DFT results

When ZrO2 (polar orthorhombic Pca2₁) doped with Mg on 3.12% of the cation sublattice and charge-balanced by vacancies on 1.56% of O sites (film orientation (111), biaxial strain +1%, alloy model: one Zr31MgO63 SQS, domain state: single, tensor axes: 1 = long axis, 3 = P direction from the fluorite reference) is calculated with PBEsol (remark: not checked against measurements), the e33 is -1.28 C/m², the e31 is -1.68 C/m², the e32 is -1.75 C/m², the e15 is -0.29 C/m² and the e24 is 0.77 C/m².
We ran LDA on Zn/Ta co-substituted wurtzite GaN with cation-site fractions of 33.3% Zn and 16.7% Ta (fully relaxed Ga24Zn16Ta8N48 supercell, one special quasi-random structure) (remark: not checked against measurements) and found that its longitudinal acoustic velocity along c (open circuit) is 6.16 km/s.
We ran CCSD(T)//ωB97X-D3(BJ) on H⁻ formation from gaseous BH3(NH3) by electron-induced ion-pair dissociation, leaving BH2(NH3)⁺ (remark: not checked against measurements) and found that its thermochemical threshold at 0 K is 9.22 eV.
We ran optB88-vdW//r²SCAN+rVV10 on the reaction Mo(MeCp)(CO)2(NO) → Mo(MeCp)(CO)(NO)* + CO* (Mo(MeCp)(CO)2(NO) = dicarbonyl(methylcyclopentadienyl)(nitrosyl)molybdenum) at a full inhibitor layer of (dimethylamino)trimethylsilane (bound by SiMe3(NMe2) → SiC5H14N* + ½ H2; 2.0 per nm²) on W (110), bare (surface cell area 1.48 nm²) (remark: not checked against measurements; from a constrained structure, not a true saddle; the inhibitors move aside, over an unknown barrier; the top may be a constrained point on the way into the layer) and found that its ΔE_TS (vs. separated reactants) is -0.04 eV and its transition-state energy difference between the inhibited and uninhibited surfaces (inhibited − uninhibited, each at its best site) is 5.53 eV.
When the etch step (*N)2(*NH)SiF + HF(g) + NH3(g) → (*N)(*NH)SiF2 + *NH + NH3(g) (HF breaking the Si-N back bond (to *N), with NH3 as the proton's relay) on (0001) surface of β-Si3N4 terminated by OH (6.0 nm⁻²) and NH (6.0 nm⁻²) (cell area 1.50 nm²) is calculated with HSE06-D3(BJ)//r²SCAN+rVV10 with a CCSD(T) cluster correction (remark: r2SCAN+rVV10 missed its lab check on barriers; the surface is metastable, as it has a lower form), the intrinsic activation barrier (referenced to the adsorbed reactants) is 1.14 eV, the transition state energy E_TS referenced to the free reactants is 0.00 eV and the ΔE‡_rev (adsorbed products → TS) is 0.31 eV.
We ran r²SCAN+rVV10 on an interstitial W atom in hexagonal CdS and found that its d_NN(W–S) at q = +3 is 2.56 Å, its d_NN(W–S) at q = +2 is 2.54 Å and its d_NN(W–S) at q = +1 is 2.35 Å.
We ran CCSD(T)//ωB97X-D3(BJ) on gaseous CF2=CH (name: 2,2-difluorovinyl radical) (remark: not checked against measurements) and found that its vertical ionisation energy (VIE) is 10.82 eV, its vertical first electron affinity is 1.26 eV and its anion VDE is 2.56 eV.
When the reaction SiH3CH3(g) → SiH3* + CH3* (dissociative adsorption) at two neighbouring top atoms (bare Si and bare Si) on otherwise H-covered Si(111) (1.15 nm² cell) is calculated with transition-state theory on rev-vdW-DF2//r²SCAN+rVV10 (remark: r2SCAN+rVV10 missed its lab check on barriers), the base-10 logarithm of the rate constant (s⁻¹) at 800 °C, with the adsorbed state as the initial state is 7.0 and the base-10 logarithm of the rate constant (s⁻¹) at 1000 °C, with the adsorbed state as the initial state is 7.7.
When single Ir atom on freestanding 1T-PtS2 monolayer with two S vacancies at nearest sites on opposite faces is calculated with HSE06+rVV10 on r²SCAN+rVV10 geometries (remark: not checked against measurements; the empty opening is metastable; a trap on the path costs more to leave; leaving the opening costs more), the energy barrier for passing through the monolayer from the landing site is 1.72 eV.
We ran r2SCAN on interstitial fluorine at the coincidence boundary between the (110) face of tetragonal MoSi2 and the N-terminated TiN(111) surface (one solute per 0.71 nm² of interface, lattice-matched at 4:9 surface cells with a 0.1° twist, mismatch strain of 0.9% and 0.6% taken up by TiN) (remark: not checked against measurements; an idealized interface, with no sites tried inside the TiN) and found that its ground-state-site segregation energy from an interstitial site in bulk MoSi2 (negative if energetically favourable) is -5.35 eV.
When Nb2CP [P63/mmc] (r2SCAN structure) is calculated with r²SCAN + spin-orbit coupling + Boltzmann transport with a constant mean free path (remark: the same calculation in r2SCAN missed its lab check), the apparent Hall density at T = 295 K based on the magnitude of the average R_H is 5.03 ×10²² cm⁻³ and the Hall mobility μ_H at 295 K per nanometer of mean free path is 0.990 cm2/V·s.
When HF-adsorbed hydroxylated hexagonal La2O3(0001) (0.8 HF nm⁻², rearranged OH termination) (1.20 nm² supercell) is calculated with r²SCAN+rVV10 (remark: a rebuilt layer, which a real surface needn't reach), the valence band maximum of the slab's upper half relative to vacuum is -4.78 eV and the LUMO energy of the top half of the slab with respect to the vacuum level is -0.89 eV.
We ran HSE06 on Fe on the Zn site in O1 Zn1 (charge +1, spin 5/2, about C3v symmetry, nucleus: Zn with 4 O at 1.95 to 2.04 Å, 3.24 Å from the atom with the most spin, mean of 3 alike) and found that its zinc-67 nuclear quadrupole coupling constant (NQCC) is 14.2 MHz, its quadrupolar asymmetry parameter η_Q is 0.16, its N↑ − N↓ in the atom's Voronoi cell is 0.004 electrons, its p-projected spin magnetization within the atom's PAW sphere is 0.001 electrons and its d contribution to the site's PAW-sphere spin magnetisation is 0.003 electrons.
When a Ga atom (bonded to 4 O; 2.33 Å from the defect) at interstitial H (charge +1; as a hydroxyl; nearest metals Ga at 2.3 Å, Zn at 2.5 Å, Zn at 2.5 Å, In at 2.6 Å and Zn at 2.7 Å) in amorphous form of InGaZnO4 is calculated with r2SCAN (remark: such values missed their lab check; a learned potential made the glass), the NQCC C_Q for Ga-71 is 13.4 MHz and the η_Q is 0.84.
When the Al_Si defect in the topmost plane of the Si-terminated (111) surface of NiSi2 is calculated with r²SCAN+rVV10 on rescaled rev-vdW-DF2 geometries (remark: the same calculation in rev-vdW-DF2 missed its lab check on pure metals), the substitution energy of Al for Si relative to bulk Al and bulk Si is -0.29 eV and the E_segr from a like site at 4.6 Å depth to this site (negative if exothermic) is 0.56 eV.
We ran r²SCAN-D4//ωB97X-D3(BJ) on the gas-phase reaction HfCpCl3 + HOSiH2OSiH2OH → Hf(OSiH2OSiH2OH)Cl3 + CpH (second reactant: a molecular model of a pair of neighbouring silanols; surface modeled: silica) (remark: not checked against measurements; a proton relay through the neighboring OH wasn't searched, and can be far lower; another of the model's groups binds in the highest saddle, which may lie too low) and found that its singlet TS enthalpy relative to isolated reactants (T = 298 K) is -4.3 kJ/mol.
We ran LAK on r²SCAN geometries on an O atom (bonded to 3 In; 3.10 Å from the defect) at interstitial H (charge -1; as H on metal; nearest metals In at 1.9 Å, In at 2.1 Å, In at 3.0 Å, Zn at 3.3 Å and Ga at 3.6 Å) in amorphous In-Ga-Zn oxide (In:Ga:Zn = 4:2:3) (remark: such values missed their lab check; a learned potential made the glass; usually not the lowest form at this charge) and found that its C_Q(¹⁷O) is 4.61 MHz.
When Bi1 K2 Sn1 [Pbcm] (structure optimized with r2SCAN, axes chosen so that b > a > c) is calculated with LAK + Boltzmann transport with a constant mean free path (remark: the same calculation in r2SCAN missed its lab check; without dispersion, so weakly bound layers or chains may lie too far apart; so anisotropic that a polycrystal's value can lie far from the mean), the apparent Hall density at T = 295 K based on the magnitude of the average R_H is 0.0437 ×10²² cm⁻³.
We ran RPBE ΔSCF on r²SCAN+rVV10 geometries on a C atom (bonded to 3 H and In; C-In 2.18 Å; one of 2 alike) of intact adsorbed InMe3 on O-covered Mo(110) (0.50 ML, threefold sites, 2×1) (surface coverage 0.89 nm⁻²) (remark: not checked against measurements; at best metastable, as a reacted form is lower) and found that its C 1s XPS chemical shift vs. gas-phase In(CH3)3 (C bonded to 3 H and In) after adding the surface's pre-adsorption work function is -1.58 eV.
When an O atom (bonded to 1 In and 3 Zn at 1.91 to 2.22 Å) in amorphous oxide with a metal composition of In:Ga:Zn = 1:3:6 (undefected host, quenched structure no. 1) is calculated with r²SCAN with semicore states (remark: such values missed their lab check; a learned potential made the glass), the C_Q(¹⁷O) is -3.51 MHz.
When the reaction IrH(PF3)2* → IrH(PF3)* + PF3* on Si-terminated IrSi(011) (axes b < a < c) is calculated with harmonic transition-state theory on rev-vdW-DF2 (remark: this method missed its lab check on barriers), the log10 of the forward rate constant in s⁻¹ at 200 °C is 0.2, the log10 of the forward rate constant in s⁻¹ at 300 °C is 2.5, the log10 of the forward rate constant in s⁻¹ at 400 °C is 4.2 and the log10 of the backward rate constant in site⁻¹ s⁻¹ at 300 °C and unit coverages is 2.8.
We ran RPBE//r²SCAN+rVV10 on the etch step *Pt + *O → PtO(g) (the Pt is an adatom, and takes O from the terrace) on Pt(111) with 0.9×10¹⁴ O/cm² on its terrace (1.07 nm² supercell) (remark: not checked against measurements; its electronic state is in doubt; the open-shell product is less sure; the product is barely a minimum) and found that its ΔE_des of the gaseous product is 1.89 eV.
When the Σ7 (41-50) twin boundary in WC-type WC is calculated with RPBE (remark: not checked against measurements), the work of separation is 4.09 J/m².
We ran transition-state theory on rev-vdW-DF2//r²SCAN+rVV10 on tricarbonyl(2,3-dimethylbutadiene)ruthenium adsorbed on a full inhibitor layer of bis(dimethylamino)dimethylsilane (bound by SiMe2(NMe2)2 → SiC4H12N* + C2H6N*; 1.1 per nm²) on bare TiN(100) (1.78 nm² cell, gas at 10 Pa) (remark: not checked against measurements; with estimated vibrations) and found that its log10 θ_eq of the intact molecule at 250 °C, neglecting reactions is -11.2.